LAK run on Sn2Ge3Si3 [Pm], neutral Sn vacancy (site 1 of 2), 32-atom cell, from the pure elements (remark: doubtful: it includes the strain energy of another functional's geometry) finished: defect formation enthalpy ΔH_f = 1.95 eV
DFT (PBEsol) run on Ta₂WTiSi₄ [Pmm2], neutral Ta_Ti defect, 32 atoms per supercell, pure elements as reference finished: defect formation enthalpy ΔH_f = 0.49 eV
DFT (PBEsol) run on Ta₂AsP [Imm2], neutral As_Ta defect (next to 2 As and 4 P), 36 atoms per supercell, pure elements as reference (remark: doubtful: it includes the strain energy of another functional's geometry) finished: defect formation enthalpy ΔH_f = 3.57 eV
DFT (PBEsol) run on PtCuAl₃ [P3m1], neutral Nᵢ defect, 30 atoms per supercell, pure elements as reference finished: defect formation enthalpy ΔH_f = -0.16 eV
DFT (PBE) run on InAl2N3 [Cm], neutral Al vacancy (site 2 of 4), 36-atom cell, from the pure elements finished: defect formation enthalpy ΔH_f = 8.95 eV
DFT (PBEsol) run on GeSb₂SeTe₃, neutral V_Te defect (next to 3 Ge) in a sheet, 28 atoms per supercell, pure elements as reference (remark: doubtful: it includes the strain energy of another functional's geometry) finished: defect formation enthalpy ΔH_f = 1.78 eV
PET-OMat-S (machine-learned potential) run on face-centered cubic Ru, neutral Ruᵢ defect, 27 atoms per supercell, pure elements as reference finished: defect formation enthalpy ΔH_f = 7.05 eV
DFT (PBE) run on Hf₂ZrC₂N [P3m1], neutral Cᵢ defect, +2.4% biaxial (0001) strain, 24-atom supercell, elemental reference states finished: defect formation enthalpy ΔH_f = 4.05 eV
DFT (PBEsol) run on ZrSn₂S₆, neutral V_Sn defect in a sheet, 27 atoms per supercell, pure elements as reference finished: defect formation enthalpy ΔH_f = 3.05 eV
DFT (PBEsol) run on wurtzite GaN [P63mc], neutral H interstitial, 36-atom cell, N-rich finished: defect formation enthalpy ΔH_f = 2.87 eV
TPSS run on SrPt₂ [Fd-3m], neutral Hᵢ defect, 24-atom cell, Pt-rich growth conditions (remark: doubtful: it includes the strain energy of another functional's geometry) finished: defect formation enthalpy ΔH_f = 0.44 eV
DFT (PBEsol) run on W2MoGeSi5 [I4mm], neutral Mo-on-Si antisite (site 3 of 5), 36-atom cell, from the pure elements finished: defect formation enthalpy ΔH_f = 3.54 eV
revTPSS run on TiTaNbC3 [I4mm], neutral C vacancy (next to 1 Nb, 1 Ta and 4 Ti), 30-atom cell, from the pure elements (remark: doubtful: it includes the strain energy of another functional's geometry) finished: defect formation enthalpy ΔH_f = 0.87 eV
PBE+D3 run on In₂Ga₃AlP₆ [P1], neutral V_In defect (site 1 of 2), 24 atoms per supercell, pure elements as reference (remark: doubtful: it includes the strain energy of another functional's geometry) finished: defect formation enthalpy ΔH_f = 3.99 eV
PET-OMat-S (machine-learned potential) run on Al2PSb [P3m1], neutral Al interstitial, 36-atom cell, from the pure elements finished: defect formation enthalpy ΔH_f = 2.00 eV
MACE-MPA-0 (machine-learned potential) run on YNiAl [P-62m], neutral Al_Ni defect (9-fold site), 27 atoms per supercell, pure elements as reference finished: defect formation enthalpy ΔH_f = 0.50 eV
DFT (PBEsol) run on beta-Ge₃N₄, neutral Hᵢ defect, 28-atom cell, N-rich growth conditions (remark: doubtful: it includes the strain energy of another functional's geometry) finished: defect formation enthalpy ΔH_f = 1.50 eV
DFT (PBE) run on rutile IrO₂, neutral Oᵢ defect, 24-atom cell, Ir-rich growth conditions finished: defect formation enthalpy ΔH_f = 4.68 eV
r2SCAN meta-GGA run on Sc₆InN₇ [C2/m], neutral In_Sc defect (site 3 of 3), 28 atoms per supercell, pure elements as reference (remark: doubtful: it includes the strain energy of another functional's geometry) finished: defect formation enthalpy ΔH_f = 4.84 eV
DFT-LDA run on Hf₄CN₃ [Cmmm], neutral V_Hf defect (next to 1 C and 5 N), 32 atoms per supercell, pure elements as reference (remark: doubtful: it includes the strain energy of another functional's geometry) finished: defect formation enthalpy ΔH_f = 3.91 eV
DFT (PBEsol) run on Ta₂As₃P [Cm], neutral V_Ta defect (next to 5 As, 3 P and 1 Ta), 36 atoms per supercell, pure elements as reference finished: defect formation enthalpy ΔH_f = 4.46 eV
DFT-LDA run on SnBiSbTe₄ [R3m], neutral Sn_Bi defect, 28 atoms per supercell, pure elements as reference (remark: doubtful: it includes the strain energy of another functional's geometry) finished: defect formation enthalpy ΔH_f = 0.14 eV
DFT (PBEsol) run on TiHfCN [R3m], neutral V_C defect, 28 atoms per supercell, pure elements as reference finished: defect formation enthalpy ΔH_f = 1.31 eV
rVV10 run on Sn5C4Ge [Cm], neutral C vacancy (site 4 of 4), 30-atom cell, from the pure elements finished: defect formation enthalpy ΔH_f = -0.90 eV
revPBE run on Ba₂HfO₄ [I4/mmm], neutral Cuᵢ defect, 35 atoms per supercell, pure elements as reference (remark: doubtful: it includes the strain energy of another functional's geometry) finished: defect formation enthalpy ΔH_f = 4.81 eV
DFT (PBE) run on cuprite Cu₂O, neutral Fᵢ defect, 24-atom cell, O-rich growth conditions (remark: doubtful: it includes the strain energy of another functional's geometry) finished: defect formation enthalpy ΔH_f = -1.50 eV
r2SCAN meta-GGA run on ThIr₂Si₂ [P4/nmm], neutral V_Ir defect (4-fold site), 30 atoms per supercell, pure elements as reference finished: defect formation enthalpy ΔH_f = 2.69 eV
PET-OMat-S (machine-learned potential) run on InAlN₂ [P3m1], neutral V_N defect (next to 1 Al and 3 In), 36 atoms per supercell, pure elements as reference finished: defect formation enthalpy ΔH_f = 1.18 eV
DFT (PBE) run on cubic LuCu₅, neutral V_Cu defect (6-fold site), 24-atom cell, Cu-rich growth conditions finished: defect formation enthalpy ΔH_f = 1.00 eV
TPSS run on Sc₄AlN₅ [C2/m], neutral V_N defect (next to 2 Al and 4 Sc), 30 atoms per supercell, pure elements as reference (remark: doubtful: it includes the strain energy of another functional's geometry) finished: defect formation enthalpy ΔH_f = 3.27 eV
DFT (PBE) run on In2AlN3 [Imm2], neutral H interstitial, 30-atom cell, from the pure elements (remark: doubtful: it includes the strain energy of another functional's geometry) finished: defect formation enthalpy ΔH_f = 1.36 eV
PET-OMat-S (machine-learned potential) run on W₂MoS₆, neutral V_W defect (site 1 of 2) in a sheet, 27 atoms per supercell, pure elements as reference finished: defect formation enthalpy ΔH_f = 6.08 eV